the reaction RhCl(CO)2* + B* → Rh(CO)2* + BCl* on Rh(111) precovered with 23.8 B per nm², 1.01 nm² cell / rev-vdW-DF2 (remark: the layer has a lower arrangement that the search missed; the barrier may be too high, as the path starts above the reactants' lowest state; the surface itself rearranges; the layer rearranges into a lower form than its reference) / Rh-Cl separation at the saddle point for the dissociating bond 2.56 Å / Cl–B distance in the transition state, forming bond 2.54 Å / imaginary frequency of the transition state (magnitude, rigid slab) 120 cm-1 / q_Bader(ads) at the TS -0.09 e / zero-point energy correction to the forward activation energy -0.01 eV
Al(CH3CH(CH2)CH3)2* + RhCl3* → Al(CH3CH(CH2)CH3)2Cl* + RhCl2* on the Al/Rh-terminated RhAl(110) surface / rev-vdW-DF2 / Rh-Cl separation at the saddle point for the dissociating bond 2.73 Å / Al–Cl distance in the transition state, forming bond 3.38 Å / imaginary frequency of the transition state (magnitude, rigid slab) 80 cm-1 / q_Bader(ads) at the TS -1.14 e / zero-point energy correction to the forward activation energy 0.06 eV